Computed values

With RPBE//rev-vdW-DF2, we obtain for the reaction CH2CHCH* + O* → CH2CHC* + OH* on Ru(0001) an activation barrier from the separately adsorbed reactants of 1.40 eV. With rev-vdW-DF2, we obtain for the step in which adsorbed CH$_3$OH and adsorbed I react to give adsorbed CH$_3$O and adsorbed HI on Mo(321) (remark: this method missed its lab check) an activation barrier from the separately adsorbed reactants of 0.88 eV.